OH-terminated α-cristobalite SiO2(101) with 4.9 single Si-OH groups per nm², band of the Si-O stretch of OH bonded to Si (mixed with the bend of OH bonded to Si; motion of the slab's own bonds; 8 modes per cell) at the reacting site before the step O-H* + HfBr4 → O-HfBr3* + HBr, cell area 1.6 nm²; r²SCAN+rVV10; mean length of the stretching bonds: 1.630 Å; Cartesian force constant between the bond's two atoms (along the bond): 26.3 eV/Å²; share of the named motion in the band: 52 %